compound, system, functional, remark, Fermi level above the 4H-SiC VBM at which charge states +1 and 0 have equal formation energy [eV], Fermi level above the 4H-SiC VBM at which charge states 0 and -1 have equal formation energy [eV]
C on Si's site with added H near the interface of SiO2 on the polar faces of 4H-SiC, "1.4 Å into the 4H-SiC from interface 2, the C face, (000-1), of 4H-SiC against SiO2", HISS, one site in one model; the same calculation in HSE06 missed its lab check, 1.78, 3.33